Relaxed structures from a DFT study of interstitial Cr in MgZnSe2 (P-4m2)

They can include metastable forms and reference structures, such as a clean host or a free molecule. Learned potentials proposed many of the starting structures, and made any amorphous part.

A periodic cell (1 Cr, 12 Mg, 24 Se and 12 Zn atoms, charge +4, atomic moments summing to 2.1 μB), relaxed in DD-RSH-CAM with forces of up to 0.12 eV/Å left:
49
Lattice="-4.0806 -8.1612 -5.8158 4.0806 -8.1612 5.8158 -8.1612 4.0806 5.8158" pbc="T T T"
Zn -6.543 -6.089 -2.614
Zn -2.203 -6.025 -2.611
Se -2.135 -12.17 -1.584
Se -6.124 -8.16 -1.517
Se -2.085 -8.15 -1.492
Se -6.089 -4.019 -1.523
Se -2.053 -4.008 -1.402
Mg -0.297 -12.085 0.029
Mg -8.11 -8.229 0.034
Mg -4.121 -8.244 0.014
Mg -8.039 -4.247 0.004
Mg -4.095 -4.12 0.044
Mg -0.263 -0.241 -0.002
Mg -0.101 -8.185 0.066
Mg -0.032 -4.165 0.089
Se 0.042 -14.321 1.394
Se -8.438 -2.059 1.397
Se -4.048 -10.264 1.515
Se -8.068 -6.193 1.549
Se -3.996 -6.185 1.476
Se 0.05 -6.174 1.529
Se -4.101 -2.052 1.501
Se 0.047 -2.111 1.534
Se 0.056 -10.2 1.564
Zn -5.969 -5.622 2.613
Zn -6.115 -10.242 2.718
Zn -1.982 -10.097 2.863
Zn -10.128 -6.019 2.86
Zn -1.958 -6.02 2.874
Zn -1.987 -1.973 2.857
Zn 2.032 -10.157 3.064
Zn -5.764 -2.076 3.218
Se -2.064 -8.1 4.268
Se 1.943 -8.075 4.287
Se -2.106 -4.022 4.26
Se -6.175 -12.162 4.448
Se -6.213 -8.328 4.441
Se -6.175 -4.106 4.414
Se -6.137 -0.026 4.411
Mg -0.088 -4.07 5.737
Cr -6.24 -10.228 5.79
Mg -0.069 -8.192 5.793
Mg -3.982 -8.021 5.804
Mg -4.045 -4.157 5.828
Se -0.038 -6.111 7.284
Se -4.073 -2.106 7.298
Se -4.125 -6.125 7.416
Zn -2.045 -6.501 8.536
Zn -6.056 -1.941 8.68

A periodic cell (1 Cr, 12 Mg, 24 Se and 12 Zn atoms, charge +3, atomic moments summing to 2.8 μB), relaxed in DD-RSH-CAM with forces of up to 0.12 eV/Å left:
49
Lattice="-4.0806 -8.1612 -5.8158 4.0806 -8.1612 5.8158 -8.1612 4.0806 5.8158" pbc="T T T"
Zn -6.057 -6.043 -2.955
Zn -2.038 -10.52 -2.707
Zn -2.038 -5.751 -2.719
Se -2.057 -8.159 -1.658
Se -5.85 -4.01 -1.64
Se -6.118 -8.02 -1.468
Se -2.037 -12.466 -1.413
Se -1.982 -3.839 -1.379
Mg -7.843 -4.13 -0.249
Mg -4.124 -8.203 0.054
Mg -4.026 -4.07 0.123
Se 0.041 -10.213 1.431
Se -0.018 -6.108 1.396
Se 0.172 -14.442 1.497
Se -4.106 -6.154 1.522
Se -8.317 -6.013 1.491
Se -8.326 -2.219 1.486
Se -4.138 -1.996 1.545
Se -4.092 -10.239 1.568
Cr -10.237 -4.114 1.573
Se 0.115 -1.861 1.553
Zn -1.962 -10.076 2.846
Zn -1.978 -6.022 2.857
Zn -6.184 -10.31 2.966
Zn -6.168 -6.21 2.954
Zn -6.189 -2.167 2.961
Zn -2.132 -1.85 2.975
Se 1.808 -8.113 4.203
Se -1.966 -3.978 4.22
Se -6.155 -8.244 4.28
Se -2.079 -8.089 4.278
Se -6.096 -4.176 4.302
Se -6.131 -0.105 4.303
Se -6.123 -12.334 4.573
Mg 3.78 -8.175 5.58
Mg -3.994 -4.127 5.73
Mg -8.106 -8.198 5.821
Mg -4.11 -8.193 5.754
Mg -8.118 -4.1 5.755
Mg -4.1 -0.035 5.793
Mg -0.133 -8.119 5.866
Mg -0.048 -4.094 5.864
Mg -8.064 0.07 5.857
Se -4.034 -6.154 7.295
Se -4.042 -2.099 7.282
Se -0.004 -6.096 7.404
Zn -6.125 -2.081 8.544
Zn -6.06 -6.012 8.649
Zn -2.094 -6.25 8.774

A periodic cell (1 Cr, 12 Mg, 24 Se and 12 Zn atoms, charge +2, atomic moments summing to 3.5 μB), relaxed in DD-RSH-CAM with forces of up to 0.15 eV/Å left:
49
Lattice="-4.0806 -8.1612 -5.8158 4.0806 -8.1612 5.8158 -8.1612 4.0806 5.8158" pbc="T T T"
Zn -6.123 -6.164 -3.048
Zn -2.031 -5.777 -2.722
Zn -1.961 -10.343 -2.594
Se -5.929 -4.084 -1.687
Se -6.11 -8.1 -1.515
Se -2.044 -8.085 -1.463
Se -2.029 -12.343 -1.353
Se -2.005 -3.849 -1.386
Mg -7.924 -4.124 -0.275
Mg -4.13 -8.18 0.066
Mg -4.094 -4.084 0.07
Se 0.136 -14.433 1.488
Se 0.046 -10.211 1.47
Se -4.123 -6.131 1.538
Se 0.033 -6.074 1.49
Se -8.285 -6.039 1.482
Se -8.281 -2.184 1.473
Se -4.112 -2.035 1.541
Se 0.142 -1.931 1.525
Se -4.099 -10.224 1.557
Cr -10.238 -4.116 1.571
Zn -1.976 -10.09 2.85
Zn -6.183 -10.306 2.945
Zn -1.99 -6.027 2.863
Zn -1.985 -1.931 2.867
Zn -6.184 -6.218 2.953
Zn -6.188 -2.167 2.955
Se 1.864 -8.084 4.204
Se -1.998 -3.998 4.242
Se -6.163 -8.25 4.294
Se -2.083 -8.108 4.274
Se -6.136 -4.175 4.318
Se -6.139 -0.101 4.296
Se -6.133 -12.337 4.374
Mg 3.858 -8.211 5.569
Mg -4.038 -4.107 5.744
Mg -4.11 -8.211 5.763
Mg -0.109 -8.188 5.824
Mg -8.123 -4.062 5.848
Mg -4.09 -0.017 5.77
Mg -8.092 -8.202 5.872
Mg -0.076 -4.087 5.878
Mg -8.085 0.037 5.854
Se -4.05 -6.158 7.271
Se -0.048 -6.152 7.328
Se -4.056 -2.059 7.276
Zn -6.054 -6.008 8.651
Zn -6.055 -1.94 8.659
Zn -2.102 -6.24 8.764

A periodic cell (1 Cr, 12 Mg, 24 Se and 12 Zn atoms, charge +1, atomic moments summing to 4 μB), relaxed in DD-RSH-CAM with forces of up to 0.14 eV/Å left:
49
Lattice="-4.0806 -8.1612 -5.8158 4.0806 -8.1612 5.8158 -8.1612 4.0806 5.8158" pbc="T T T"
Zn -6.039 -6.022 -2.962
Se -2.049 -12.195 -1.553
Se -6.142 -4.047 -1.56
Se -2.084 -4.031 -1.555
Se -6.08 -8.151 -1.47
Se -2.072 -8.113 -1.541
Mg -4.125 -4.252 -0.07
Mg -8.163 -4.172 -0.057
Mg -0.044 -12.299 -0.018
Mg -0.053 -8.224 -0.029
Mg -0.05 -0.058 -0.018
Mg -4.029 -8.25 0.071
Mg -0.166 -4.145 0.056
Se 0.034 -14.335 1.47
Se -4.098 -10.296 1.539
Se 0.034 -10.248 1.464
Se -8.139 -6.179 1.473
Se -4.103 -6.194 1.535
Se 0.026 -6.186 1.482
Se -4.053 -2.194 1.467
Se -8.145 -2.132 1.457
Se 0.041 -2.081 1.484
Zn -1.973 -10.117 2.845
Zn -10.133 -6.027 2.862
Zn -1.987 -6.048 2.851
Zn -6.205 -2.188 2.946
Zn -10.14 -1.95 2.862
Zn -6.185 -10.333 2.952
Zn -6.183 -6.251 2.956
Zn -1.88 -2.088 2.954
Cr -4.162 -0.131 2.957
Se -6.156 -12.374 4.321
Se -6.163 -8.291 4.311
Se -2.058 -8.132 4.254
Se 2.043 -8.118 4.253
Se -6.154 -4.201 4.317
Se -2.043 -4.101 4.322
Se -6.228 -0.131 4.424
Mg -4.086 -8.278 5.748
Mg -0.011 -8.288 5.691
Mg -4.102 -4.213 5.784
Mg 0.014 -4.106 5.783
Mg -4.077 -0.106 5.921
Se -4.061 -6.251 7.275
Se -0.006 -6.194 7.272
Se -4.067 -2.182 7.292
Zn -6.061 -6.029 8.663
Zn -6.062 -1.948 8.672
Zn -2.127 -6.234 8.77

A periodic cell (1 Cr, 12 Mg, 24 Se and 12 Zn atoms, charge +6), relaxed in DD-RSH-CAM with forces of up to 0.18 eV/Å left:
49
Lattice="-4.0806 -8.1612 -5.8158 4.0806 -8.1612 5.8158 -8.1612 4.0806 5.8158" pbc="T T T"
Zn -1.876 -6.069 -2.471
Zn -6.715 -6.024 -2.501
Se -2.094 -12.179 -1.586
Se -6.148 -8.135 -1.573
Se -5.98 -3.989 -1.558
Se -2.05 -8.178 -1.474
Se -1.99 -3.95 -1.487
Mg -4.158 -8.153 -0.033
Mg -3.996 -4.165 0.043
Mg -0.227 -0.295 -0.04
Mg -0.316 -12.101 0.061
Mg -0.097 -8.148 0.124
Mg -7.73 -4.239 0.135
Mg -0.024 -4.074 0.101
Se 0.43 -14.38 1.348
Se -8.269 -1.919 1.317
Se -3.94 -10.225 1.43
Se -4.22 -2.066 1.445
Se 0.064 -10.212 1.541
Se -8.134 -6.222 1.535
Se -4.07 -6.194 1.545
Se 0.06 -6.104 1.518
Se -0.025 -2.056 1.609
Zn -5.962 -10.331 2.588
Zn -6.101 -5.81 2.714
Zn -2.2 -2.004 2.849
Zn -1.966 -10.079 2.859
Zn -10.154 -6.023 2.862
Zn -1.962 -6.003 2.853
Zn -5.681 -2.219 3.324
Se -1.929 -8.079 4.216
Se 2.015 -8.082 4.244
Se -2.116 -4.011 4.241
Se -6.146 -0.1 4.394
Se -6.175 -8.52 4.52
Se -6.185 -4.225 4.479
Se -5.956 -12.07 4.624
Mg -3.884 -7.813 5.599
Mg -0.083 -4.06 5.687
Mg 0.024 -8.15 5.808
Mg -4.019 -4.067 5.822
Mg -4.019 -0.091 5.814
Cr -5.968 -10.257 5.87
Se -4.091 -6.083 7.326
Se -0.083 -6.061 7.296
Se -4.008 -2.079 7.369
Zn -2.104 -6.68 8.435
Zn -6.069 -6.02 8.691
Zn -6.056 -1.939 8.675

A periodic cell (1 Cr, 12 Mg, 24 Se and 12 Zn atoms, charge +6, atomic moments summing to 3.5 μB), relaxed in DD-RSH-CAM with forces of up to 0.18 eV/Å left:
49
Lattice="-4.0806 -8.1612 -5.8158 4.0806 -8.1612 5.8158 -8.1612 4.0806 5.8158" pbc="T T T"
Zn -6.382 -6.175 -2.717
Zn -2.041 -6.083 -2.712
Se -6.015 -4.083 -1.576
Se -2.098 -12.191 -1.527
Se -6.073 -8.277 -1.545
Se -2.058 -8.157 -1.496
Se -2.018 -4.001 -1.505
Mg -8.072 -8.225 -0.002
Mg -4.084 -8.239 0.016
Mg -0.056 -8.136 0.005
Mg -7.93 -4.218 0.007
Mg -4.038 -4.202 -0.009
Mg -0.012 -4.153 -0.01
Mg -0.218 -12.038 0.055
Mg -0.135 -0.198 0.063
Se 0.121 -14.269 1.418
Se -8.286 -1.994 1.389
Se -8.12 -6.201 1.513
Se 0.058 -2.174 1.546
Se -4.117 -2.133 1.477
Se -4.026 -10.241 1.557
Se 0.057 -10.102 1.567
Se -4.04 -6.2 1.56
Se 0.061 -6.147 1.563
Zn -6.113 -10.249 2.729
Zn -6.105 -5.827 2.725
Zn -2.043 -2.089 2.746
Zn -1.974 -10.104 2.87
Zn -10.128 -6.024 2.86
Zn -1.968 -6.024 2.856
Zn -5.773 -2.084 3.212
Se -1.971 -8.083 4.297
Se 2.04 -8.11 4.313
Se -2.052 -4.06 4.341
Se -6.154 -8.239 4.422
Se -6.155 -4.128 4.391
Se -6.096 -0.037 4.398
Se -6.094 -12.06 4.527
Cr -6.133 -10.079 5.848
Mg 0.022 -8.22 5.825
Mg -3.918 -7.936 5.789
Mg -4.078 -4.076 5.825
Mg -0.015 -4.094 5.833
Se 0.005 -6.158 7.319
Se -4.066 -2.067 7.326
Se -4.036 -6.041 7.383
Zn -2.03 -6.502 8.547
Zn -6.057 -6.028 8.682
Zn -6.051 -1.932 8.673

A periodic cell (12 Mg, 24 Se and 12 Zn atoms), relaxed in DD-RSH-CAM:
48
Lattice="-4.0806 -8.1612 -5.8158 4.0806 -8.1612 5.8158 -8.1612 4.0806 5.8158" pbc="T T T"
Zn -6.26 -6.079 -2.951
Se -6.134 -4.034 -1.554
Se -2.058 -12.171 -1.519
Se -6.138 -8.11 -1.519
Se -2.046 -8.12 -1.523
Se -2.067 -4.134 -1.529
Mg -4.104 -12.212 0.006
Mg -0.051 -12.226 0.025
Mg -4.096 -8.183 -0.009
Mg -0.015 -8.177 0.003
Mg -8.139 -4.147 -0.026
Mg -4.115 -4.087 -0.021
Mg -0.041 -4.094 -0.013
Se -0.08 -14.285 1.489
Se -4.095 -10.187 1.548
Se 0.048 -10.188 1.524
Se -8.059 -6.15 1.528
Se -4.026 -6.129 1.487
Se 0.055 -6.12 1.485
Se -8.138 -2.094 1.469
Se -4.102 -2.064 1.524
Se 0.041 -2.04 1.477
Zn -10.212 -2.073 2.753
Zn -1.977 -10.101 2.864
Zn -10.124 -6.026 2.857
Zn -1.962 -6.019 2.862
Zn -1.979 -1.941 2.861
Zn -5.973 -6.165 2.963
Zn -6.176 -2.147 2.964
Zn -6.113 -10.181 3.064
Zn 2.032 -10.166 3.061
Se -6.135 -12.302 4.339
Se -2.05 -8.088 4.29
Se 2.006 -8.082 4.33
Se -2.041 -4.011 4.288
Se -6.134 -0.084 4.348
Se -6.119 -8.155 4.402
Se -6.1 -4.141 4.369
Mg -4.045 -8.165 5.85
Mg -0.043 -8.186 5.83
Mg 4.05 -8.156 5.808
Mg -4.072 -0.03 5.834
Mg -4.04 -4.107 5.859
Se -0.108 -6.121 7.304
Se -4.129 -6.142 7.376
Se -4.007 -2.055 7.355
Zn -6.051 -1.94 8.682
Zn -2.117 -6.228 8.775

A periodic cell (1 Cr, 12 Mg, 24 Se and 12 Zn atoms, atomic moments summing to 3.3 μB), relaxed in HSE06:
49
Lattice="-4.0806 -8.1612 -5.8158 4.0806 -8.1612 5.8158 -8.1612 4.0806 5.8158" pbc="T T T"
Cr -3.486 -7.769 -2.955
Zn -6.251 -6.068 -2.97
Se -2.038 -12.403 -1.587
Se -6.017 -8.15 -1.58
Se -6.108 -4.095 -1.525
Se -1.9 -3.896 -1.454
Se -1.997 -8.678 -1.221
Mg -4.014 -4.1 -0.081
Mg -4.038 -12.236 -0.033
Mg -8.059 -8.15 -0.023
Mg -8.14 -4.02 0.036
Mg -4.067 -8.224 0.128
Se -0.341 -14.304 1.237
Se 0.018 -6.109 1.429
Se 0.007 -10.262 1.495
Se -8.09 -6.118 1.492
Se -4.045 -6.102 1.487
Se -8.016 -1.953 1.488
Se -4.004 -2.049 1.454
Se 0.073 -1.981 1.515
Se -4.109 -10.28 1.578
Zn -1.998 -6.113 2.847
Zn -6.138 -10.231 2.941
Zn -2.024 -10.228 2.891
Zn -10.09 -6.325 2.882
Zn -6.07 -6.112 2.899
Zn -2.015 -2.068 2.862
Zn -6.013 -2.007 2.859
Zn -10.033 -1.863 3.012
Se 1.967 -8.204 4.17
Se -1.997 -8.149 4.218
Se -1.978 -4.083 4.242
Se -6.106 -12.26 4.32
Se -6.083 -8.155 4.277
Se -6.06 -4.053 4.257
Se -6.011 0.022 4.277
Mg -8.158 -8.136 5.718
Mg 0.005 -8.156 5.775
Mg -4.005 -8.131 5.758
Mg -8.044 -4.117 5.824
Mg -4.01 -4.065 5.759
Mg -8.019 0.044 5.803
Se -4.066 -6.097 7.272
Se -0.097 -6.121 7.284
Se -4.034 -2.041 7.288
Zn -6.109 -6.127 8.622
Zn -6.112 -2.12 8.615
Zn -2.079 -6.108 8.705
Mg -4.17 -4.117 11.445

A periodic cell (1 Cr, 12 Mg, 24 Se and 12 Zn atoms, charge +3, atomic moments summing to 2.7 μB), relaxed in HSE06 with forces of up to 0.13 eV/Å left:
49
Lattice="-4.0806 -8.1612 -5.8158 4.0806 -8.1612 5.8158 -8.1612 4.0806 5.8158" pbc="T T T"
Zn -6.116 -6.21 -2.905
Zn -2.025 -10.517 -2.701
Zn -2.011 -5.839 -2.69
Se -2.03 -8.18 -1.659
Se -5.861 -4.089 -1.7
Se -6.155 -8.146 -1.455
Se -2.047 -12.468 -1.411
Se -1.979 -3.879 -1.426
Mg -7.823 -4.086 -0.249
Mg -4.111 -8.196 0.01
Mg -4.031 -4.05 0.065
Se -0.022 -10.227 1.413
Se 0.173 -14.458 1.534
Se -4.087 -10.221 1.539
Se -4.109 -6.135 1.476
Se -0.07 -6.106 1.461
Se -8.283 -5.968 1.516
Cr -10.175 -4.1 1.524
Se -8.282 -2.201 1.51
Se -4.1 -1.992 1.517
Se 0.155 -1.873 1.558
Zn -2.007 -10.132 2.844
Zn -6.109 -10.154 2.935
Zn -6.08 -6.065 2.919
Zn -2.085 -6.132 2.893
Zn -6.106 -2.096 2.933
Zn -2.137 -1.976 2.981
Se 1.812 -8.181 4.18
Se -2 -4.063 4.226
Se -2.115 -8.163 4.288
Se -6.152 -8.116 4.265
Se -6.087 -4.084 4.307
Se -6.133 -0.048 4.286
Se -6.096 -12.232 4.533
Mg 3.803 -8.176 5.568
Mg -8.109 -8.234 5.824
Mg -4.138 -8.156 5.802
Mg -0.124 -8.11 5.835
Mg -8.119 -4.074 5.777
Mg -4.009 -4.082 5.796
Mg -4.141 -0.012 5.842
Mg -0.056 -4.093 5.851
Mg -8.072 0.057 5.867
Se -4.03 -6.124 7.348
Se 0.003 -6.102 7.394
Se -4.059 -2.057 7.362
Zn -6.15 -6.094 8.581
Zn -6.171 -2.105 8.59
Zn -2.026 -6.164 8.781

A periodic cell (1 Cr, 12 Mg, 24 Se and 12 Zn atoms, charge +2, atomic moments summing to 3.4 μB), relaxed in HSE06:
49
Lattice="-4.0806 -8.1612 -5.8158 4.0806 -8.1612 5.8158 -8.1612 4.0806 5.8158" pbc="T T T"
Zn -6.103 -6.23 -2.939
Zn -1.996 -5.931 -2.65
Zn -2 -10.377 -2.602
Se -5.918 -4.117 -1.684
Se -6.143 -8.162 -1.471
Se -2.027 -12.402 -1.401
Se -2.024 -8.153 -1.432
Se -1.979 -3.922 -1.424
Mg -7.937 -4.083 -0.283
Mg -4.056 -4.066 0.04
Mg -4.126 -8.173 0.053
Se 0.17 -14.456 1.535
Se -4.093 -10.228 1.52
Se 0 -10.247 1.463
Se -4.128 -6.112 1.514
Se -0.051 -6.073 1.514
Se -8.277 -5.981 1.513
Se -8.258 -2.175 1.493
Se -4.088 -2.019 1.515
Cr -10.168 -4.099 1.569
Se 0.139 -1.904 1.568
Zn -2.028 -10.173 2.844
Zn -6.133 -10.18 2.884
Zn -6.129 -6.058 2.924
Zn -2.088 -6.128 2.911
Zn -6.117 -2.081 2.908
Zn -2.065 -1.995 2.93
Se 1.877 -8.164 4.192
Se -6.158 -8.137 4.245
Se -2.023 -4.063 4.248
Se -6.116 -12.247 4.309
Se -2.107 -8.184 4.279
Se -6.127 -4.064 4.314
Se -6.145 -0.018 4.251
Mg 3.902 -8.204 5.562
Mg -8.087 -8.244 5.849
Mg -4.144 -8.179 5.787
Mg -0.092 -8.159 5.804
Mg -4.046 -4.063 5.789
Mg -0.054 -4.102 5.841
Mg -4.146 0.029 5.807
Mg -8.107 -4.062 5.876
Mg -8.069 0.059 5.872
Se -4.058 -6.13 7.299
Se 0.026 -6.142 7.336
Se -4.089 -2.017 7.316
Zn -6.123 -6.1 8.619
Zn -6.147 -2.05 8.633
Zn -2.031 -6.142 8.697

A periodic cell (1 Cr, 12 Mg, 24 Se and 12 Zn atoms, atomic moments summing to 3.5 μB), relaxed in DD-RSH-CAM with forces of up to 0.10 eV/Å left:
49
Lattice="-4.0806 -8.1612 -5.8158 4.0806 -8.1612 5.8158 -8.1612 4.0806 5.8158" pbc="T T T"
Cr -3.514 -7.804 -2.956
Zn -6.281 -6.063 -2.966
Se -2.045 -12.387 -1.589
Se -6.079 -4.043 -1.552
Se -5.997 -8.101 -1.522
Se -1.908 -3.829 -1.443
Se -1.995 -8.681 -1.214
Mg -4.013 -4.108 -0.068
Mg -4.025 -12.227 -0.003
Mg -8.07 -8.177 -0.038
Mg -8.102 -4.04 -0.013
Mg -4.036 -8.211 0.178
Se -0.369 -14.304 1.225
Se -8.118 -6.137 1.448
Se 0.008 -6.084 1.385
Se -8.006 -1.997 1.445
Se 0.069 -10.234 1.486
Se -4.077 -6.09 1.535
Se -3.989 -2.05 1.455
Se 0.075 -1.965 1.453
Se -4.111 -10.271 1.606
Zn -6.022 -2.205 2.84
Zn -1.97 -1.946 2.848
Zn -1.964 -10.11 2.854
Zn -10.116 -6.327 2.854
Zn -1.964 -6.005 2.852
Zn -6.19 -10.318 2.964
Zn -6.18 -6.226 2.954
Zn -10.044 -1.783 2.972
Se -1.985 -8.072 4.224
Se 1.955 -8.118 4.189
Se -6.106 -12.34 4.338
Se -6.102 -8.246 4.327
Se -6.052 -4.16 4.303
Se -1.943 -3.987 4.253
Se -6.012 -0.116 4.277
Mg -8.186 -8.124 5.738
Mg -3.97 -4.097 5.746
Mg -3.991 -8.157 5.751
Mg -0.005 -8.151 5.797
Mg -8.057 -4.108 5.825
Mg -8.026 0.053 5.767
Se -4.045 -6.118 7.257
Se -0.132 -6.123 7.297
Se -4.035 -2.068 7.253
Zn -6.118 -2.081 8.557
Zn -6.047 -6.018 8.656
Zn -2.11 -6.232 8.766
Mg -4.173 -4.085 11.427

A periodic cell (1 Cr, 12 Mg, 24 Se and 12 Zn atoms, charge +2, atomic moments summing to 3.5 μB), relaxed in DD-RSH-CAM:
49
Lattice="-4.0806 -8.1612 -5.8158 4.0806 -8.1612 5.8158 -8.1612 4.0806 5.8158" pbc="T T T"
Zn -6.12 -6.169 -3.06
Zn -1.961 -10.352 -2.593
Zn -1.959 -5.906 -2.614
Se -5.936 -4.088 -1.696
Se -6.12 -8.096 -1.519
Se -2.022 -12.348 -1.35
Se -2.041 -8.13 -1.42
Se -2.003 -3.883 -1.405
Mg -7.931 -4.117 -0.283
Mg -4.157 -8.171 0.078
Mg -4.093 -4.073 0.053
Se 0.162 -14.436 1.512
Se 0.051 -10.215 1.471
Se -4.125 -6.115 1.535
Se 0.034 -6.062 1.481
Se -8.292 -6.033 1.479
Se -8.277 -2.187 1.472
Se -4.112 -2.026 1.526
Se 0.141 -1.921 1.525
Se -4.104 -10.221 1.556
Cr -10.236 -4.116 1.572
Zn -1.971 -10.096 2.847
Zn -6.187 -10.304 2.949
Zn -1.985 -6.02 2.86
Zn -6.184 -2.163 2.947
Zn -1.989 -1.925 2.86
Zn -6.187 -6.215 2.951
Se 1.861 -8.087 4.199
Se -1.999 -3.989 4.235
Se -6.167 -8.245 4.29
Se -2.093 -8.105 4.261
Se -6.136 -4.168 4.311
Se -6.147 -0.096 4.286
Se -6.143 -12.333 4.374
Mg 3.849 -8.181 5.58
Mg -4.038 -4.096 5.737
Mg -4.118 -8.204 5.764
Mg -0.117 -8.175 5.813
Mg -4.102 -0.009 5.762
Mg -8.092 0.054 5.847
Mg -8.084 -8.214 5.884
Mg -8.1 -4.063 5.866
Mg -0.077 -4.079 5.868
Se -4.053 -6.148 7.263
Se -0.051 -6.143 7.322
Se -4.058 -2.05 7.27
Zn -6.052 -6.014 8.654
Zn -6.056 -1.94 8.655
Zn -2.107 -6.234 8.761

A periodic cell (1 Cr, 12 Mg, 24 Se and 12 Zn atoms, charge +3, atomic moments summing to 2.8 μB), relaxed in DD-RSH-CAM with forces of up to 0.16 eV/Å left:
49
Lattice="-4.0806 -8.1612 -5.8158 4.0806 -8.1612 5.8158 -8.1612 4.0806 5.8158" pbc="T T T"
Zn -6.046 -6.049 -2.952
Zn -2.042 -10.511 -2.706
Zn -2.035 -5.757 -2.721
Se -2.041 -8.153 -1.674
Se -5.819 -4.01 -1.658
Se -6.143 -8.02 -1.462
Se -2.072 -12.452 -1.403
Se -2.002 -3.844 -1.375
Mg -7.805 -4.126 -0.29
Mg 0.006 -12.278 0.036
Mg -4.136 -8.195 0.046
Mg -4.034 -4.073 0.145
Se 0.035 -10.199 1.448
Se -0.032 -6.094 1.411
Se 0.202 -14.443 1.496
Se -4.124 -6.158 1.537
Se -8.287 -6.018 1.483
Cr -10.058 -4.12 1.508
Se -8.289 -2.214 1.473
Se -4.108 -10.226 1.574
Se -4.146 -1.992 1.554
Se 0.141 -1.855 1.556
Zn -1.969 -10.071 2.847
Zn -1.988 -6.024 2.863
Zn -6.193 -10.305 2.966
Zn -6.176 -6.215 2.965
Zn -6.188 -2.17 2.966
Zn -2.127 -1.848 2.97
Se 1.837 -8.114 4.223
Se -2.025 -3.975 4.231
Se -6.205 -8.245 4.297
Se -2.11 -8.09 4.288
Se -6.135 -4.178 4.317
Se -6.157 -0.106 4.305
Se -6.084 -12.345 4.56
Mg 3.821 -8.177 5.603
Mg -4.154 -8.173 5.753
Mg -0.136 -8.148 5.836
Mg -8.161 -4.088 5.773
Mg -4.045 -4.137 5.759
Mg -4.131 -0.053 5.794
Mg -0.093 -4.06 5.851
Mg -8.094 0.093 5.873
Se -4.014 -6.164 7.321
Se 0.056 -6.102 7.341
Se -4.064 -2.1 7.299
Zn -6.138 -2.079 8.557
Zn -1.963 -6.321 8.678
Zn -6.056 -6.008 8.656
